Computed values

clean ($\bar{1}$11) facet of m-HfO$_{2}$, etch step CH3F(g) → CH3 (on 1 O) + F (on 1 Hf) (CH3F breaking its C-F bond), 1.31 nm² surface cell
functional: RPBE//r2SCAN+rVV10
remark: not checked against measurements
activation energy from the adsorbed state: 1.61 eV
transition-state energy vs. reactants at infinite separation: 1.48 eV
backward reaction barrier: 2.77 eV

amorphous Al$_{2}$O$_{3}$ with 7.2×10¹⁴ OH/cm², reaction C6H6N* + H2 → aniline + H* at a full inhibitor layer of aniline (bound by aniline + OH* → C6H6N* + H2O; 4.5 per nm²), 1.11 nm² supercell
functional: ωB97M-V//r2SCAN+rVV10
remark: r2SCAN+rVV10 missed its lab check on layers' densities and losses; one patch of a glass that a learned potential made; the slab has a lower form
activation barrier from the adsorbed state: 1.89 eV
E$_{TS}$ − E(separated reactants): 1.80 eV
ΔE$_{r}$ for forming the adsorbed products from the non-interacting reactants: 0.99 eV
reaction energy from the separated reactants to the separated products: 1.68 eV
byproduct desorption energy, E$_{des}$: 0.69 eV

amorphous SiO$_{2}$ with 4.1×10¹⁴ OH/cm², reaction Ru(acac)2(CO)2 → Ru(acac)2(CO)* + CO (Ru(acac)2(CO)2 = bis(acetylacetonato)dicarbonylruthenium) at a full inhibitor layer of acetic acid (bound by AcOH + OH* → C2H3O2* + H2O; 3.4 per nm²), 1.45 nm² supercell
functional: r2SCAN+rVV10
remark: not checked against measurements; an unconfirmed saddle; crowded by its periodic images; one patch of a glass that a learned potential made; the slab has a lower form
activation barrier from the adsorbed state: 2.26 eV

H-covered Si(110), reaction SiHCl(g) + H* → SiH2Cl* (insertion in a surface bond) at a surface Si atom, 1.25 nm² cell
functional: ωB97M-V//r2SCAN+rVV10 with a CCSD(T) cluster correction
remark: not checked against measurements
activation energy from the adsorbed state: 0.22 eV
saddle-point energy relative to the separated reactants: -0.31 eV
backward reaction barrier: 1.98 eV

clean Si(001)-(2×1) under +3.0% biaxial strain, reaction Ge (second layer) + Si (top layer) → Ge (top layer) + Si (second layer) (direct exchange between the top two layers; the two bonded atoms swap places directly, with no adatom or vacancy to help), 2.51 nm² surface cell
functional: rev-vdW-DF2//r2SCAN+rVV10
remark: not checked against measurements; a bare dimer is flat rather than buckled in some state; a higher saddle may lie on the way; a structure isn't fully relaxed; on this stretched face a flat dimer may be lower; other bonds change too
reaction barrier: 1.44 eV
reverse barrier from an intermediate: 1.79 eV

Ge(100)-(2×1):Cl with one Cl on each dimer atom, etch step (*Ge)2GeCl2 → the surface without it + GeCl2(g) (GeCl2 leaving; once the site has reacted with 1 HCl), 1.28 nm² surface cell
functional: r2SCAN+rVV10
remark: this method missed its lab check on barriers; a lower path may exist; includes the strain of a crowded layer
activation energy E$_{a}$: 1.48 eV
reverse barrier from an intermediate: 0.64 eV
overall energy barrier, desorption included (largest energy rise from any state to any later state): 1.83 eV

amorphous Si3N4 with 4.3 NH2 and 4.3 NH per nm², carrying the product of Mo(C6H6)2 → Mo(C6H6)* + C6H6, reaction Mo(C6H6)* + H2 → MoH(C6H6·H)*, 1.16 nm² supercell
functional: r2SCAN+rVV10
remark: not checked against measurements; a lower path may exist; includes a rearrangement of the surface; its edge-sharing tetrahedra may be unusually reactive; one patch of a glass that a learned potential made; the adsorbed molecule has a nearly broken bond; the precursor's own reaction is doubtful; the slab has a lower form
activation barrier from the adsorbed state: 0.88 eV

pristine TiN(100) surface, reaction H2 → H* + H* (dissociative adsorption), 1.16 nm² surface cell
functional: rev-vdW-DF2//r2SCAN+rVV10
remark: r2SCAN+rVV10 missed its lab check on barriers
activation energy from the adsorbed state: 0.89 eV
saddle-point energy relative to the separated reactants: 0.78 eV
backward reaction barrier: 0.06 eV
effective energy barrier (largest climb from any state to any later state on the path): 0.89 eV